Computed values

HSE run on SrMg8Ir4 [I4/mmm], neutral missing iridium atom, calculated in a cell of 52 atoms (remark: doubtful: the cell's symmetry or starting geometry may have kept it from a lower structure) finished: density of electronic states g(E) within roughly 0.4 eV on either side of the Fermi level = 0.441 states/eV per atom
HISS run on YRuSi [P4/nmm] finished: density of electronic states g(E) within roughly 0.4 eV on either side of the Fermi level = 0.453 states/eV per atom
r²SCAN run on Sc3SiS2 [Immm] finished: density of electronic states g(E) within roughly 0.4 eV on either side of the Fermi level = 0.307 states/eV per atom
MS-B86bl run on Mg3YPd4 [P4/mmm], lutetium substituting for yttrium, 1 of 4 replaced finished: density of electronic states g(E) within roughly 0.4 eV on either side of the Fermi level = 0.393 states/eV per atom
r²SCAN run on Sc4As3Se [Pm-3m], Cl substituting for Se, 1 in 4 finished: density of electronic states g(E) within roughly 0.4 eV on either side of the Fermi level = 0.271 states/eV per atom
GGA-PBEsol run on HfTi2SnS8 [C2/m] finished: density of electronic states g(E) within roughly 0.4 eV on either side of the Fermi level = 0.210 states/eV per atom
DFT-LDA run on MnPtNi2 [I-4m2] finished: density of electronic states g(E) within roughly 0.4 eV on either side of the Fermi level = 1.274 states/eV per atom, highest spin moment of any atom = 2.988 μ_B
HSE run on 1T-HfTe2 [P-3m1], Ga substituting for Hf, 1 in 9 finished: density of electronic states g(E) within roughly 0.4 eV on either side of the Fermi level = 0.188 states/eV per atom
GGA-PBEsol run on MoRh2Cu [I4/mmm], neutral Cu-on-Rh antisite, 32-atom cell finished: density of electronic states g(E) within roughly 0.4 eV on either side of the Fermi level = 0.637 states/eV per atom
r2SCAN+SOC run on La2Ru3CoGa4 [C222], copper substituting for ruthenium (site 2 of 3), 1 of 9 replaced (remark: doubtful: the average over energy may be far from the value at the Fermi level itself, and can even change the other way) finished: density of electronic states g(E) within roughly 0.4 eV on either side of the Fermi level = 0.537 states/eV per atom
r2SCAN+D3(BJ) run on YPt2Al3 [P-3m1], neutral nitrogen in an interstitial position, calculated in a cell of 54 atoms finished: density of electronic states g(E) within roughly 0.4 eV on either side of the Fermi level = 0.328 states/eV per atom
r²SCAN run on Zr8SnSi3Ge4 [Cm] finished: density of electronic states g(E) within roughly 0.4 eV on either side of the Fermi level = 0.305 states/eV per atom, excess enthalpy over a mechanical mixture of Pmc21 Zr2SiGe and Pmc21 Zr2SnGe = 8.097 meV per atom
optB88-vdW run on Hf3Zr3C2N4 [P3m1], germanium substituting for carbon (next to 6 Zr), 1 of 6 replaced finished: density of electronic states g(E) within roughly 0.4 eV on either side of the Fermi level = 0.286 states/eV per atom
HISS run on Zr2Zn3In3 [Pmmm] finished: density of electronic states g(E) within roughly 0.4 eV on either side of the Fermi level = 0.230 states/eV per atom
r²SCAN run on ordered Sn0.125Si0.875 [P2_1/m], aluminum substituting for tin, x_Al = 12.5% finished: density of electronic states g(E) within roughly 0.4 eV on either side of the Fermi level = 0.117 states/eV per atom
HSE run on Sr2Pd4Ge3Si [P-4m2], copper substituting for palladium (site 3 of 3), 1 of 16 replaced finished: density of electronic states g(E) within roughly 0.4 eV on either side of the Fermi level = 0.377 states/eV per atom
r2SCAN+SOC run on LaScAu4In2 [R-3m], Cd substituting for Au (14-fold site), 1 in 16 finished: density of electronic states g(E) within roughly 0.4 eV on either side of the Fermi level = 0.414 states/eV per atom
HSE run on NpOSe [P4/nmm], S substituting for Se, 1 in 8 (remark: doubtful) finished: density of electronic states g(E) within roughly 0.4 eV on either side of the Fermi level = 0.233 states/eV per atom, spin polarization near EF = 85.28 %
r²SCAN run on Ca3PdAg2 [P4/mmm], Au substituting for Pd, 1 in 4 finished: density of electronic states g(E) within roughly 0.4 eV on either side of the Fermi level = 0.560 states/eV per atom
SG4 run on Y3Ni8Ga [Cm] finished: density of electronic states g(E) within roughly 0.4 eV on either side of the Fermi level = 0.791 states/eV per atom
r2SCAN+rVV10 run on V2ReMoS8 [Pmm2], neutral hydrogen in an interstitial position, calculated in a cell of 24 atoms finished: density of electronic states g(E) within roughly 0.4 eV on either side of the Fermi level = 0.166 states/eV per atom
HSE03 run on Ti6CoSb2 [P-62m] finished: density of electronic states g(E) within roughly 0.4 eV on either side of the Fermi level = 0.729 states/eV per atom
HSE12 run on Mg4IrPtAl2 [P-6m2], silver substituting for platinum, 1 of 4 replaced finished: density of electronic states g(E) within roughly 0.4 eV on either side of the Fermi level = 0.319 states/eV per atom
r²SCAN run on MgHfNiCu [F-43m], Cd substituting for Cu, 1 in 8 finished: density of electronic states g(E) within roughly 0.4 eV on either side of the Fermi level = 0.608 states/eV per atom
optB88-vdW run on HfZr2Se3Te3, bromine substituting for tellurium (site 3 of 3) in a sheet, 1 of 9 replaced (remark: doubtful) finished: density of electronic states g(E) within roughly 0.4 eV on either side of the Fermi level = 0.266 states/eV per atom
r2SCAN+SOC run on ZrTa3C4 [Pmmm], titanium substituting for zirconium, 1 of 4 replaced finished: density of electronic states g(E) within roughly 0.4 eV on either side of the Fermi level = 0.312 states/eV per atom
DFT-LDA run on In7N6As [P1], neutral missing indium atom (site 1 of 7), calculated in a cell of 28 atoms finished: density of electronic states g(E) within roughly 0.4 eV on either side of the Fermi level = 0.104 states/eV per atom
HSE run on Zr3NbAl12 [P4mm], tin substituting for aluminum (site 2 of 8), 1 of 24 replaced finished: density of electronic states g(E) within roughly 0.4 eV on either side of the Fermi level = 0.264 states/eV per atom
HSE run on Pt3NiCuAl3 [R3], neutral missing aluminum atom, calculated in a cell of 32 atoms finished: density of electronic states g(E) within roughly 0.4 eV on either side of the Fermi level = 0.306 states/eV per atom
HISS run on Ni6In2C [Fm-3m] finished: density of electronic states g(E) within roughly 0.4 eV on either side of the Fermi level = 0.337 states/eV per atom
r²SCAN run on PdNi3GeSi3 [R3], neutral missing silicon atom, calculated in a cell of 32 atoms (remark: doubtful: the average over energy may be far from the value at the Fermi level itself, and can even change the other way) finished: density of electronic states g(E) within roughly 0.4 eV on either side of the Fermi level = 0.363 states/eV per atom
AM05+SOC run on Li2UN2 [P-3m1], neutral lithium-on-uranium antisite, calculated in a cell of 30 atoms finished: density of electronic states g(E) within roughly 0.4 eV on either side of the Fermi level = 0.622 states/eV per atom, net spin magnetisation per cell = 4.049 μ_B, highest spin moment of any atom = 1.234 μ_B, largest orbital moment magnitude on any atom = 1.420 μ_B